DFT results

[Si(C3H2O4)(OH)4]2- (solvent: water), trigonal bipyramidal, singlet, ligand bound by 1 carboxyl O; ligand, in any protonation state: malonate by B3LYP-D4/C-PCM with no outer waters -> silicon–carboxyl oxygen bond length 2.042 angstrom, shortest Si–O(hydroxide) distance 1.664 angstrom, longest Si–O(hydroxo) distance 1.719 angstrom